Compound, Case, Functional, Remark, "ΔE(hydride → OH beside 2 trapped e⁻, q = -1) [eV]"
H at an interstitial site in amorphous In-Y oxide (In:Y = 5:1 at. ratio), site-averaged value, HSE06 (relaxed in HSE06), "a learned potential made the glass; not checked against measurements; some of its traps are shallow in r2SCAN, and may ionise in a larger cell", -0.45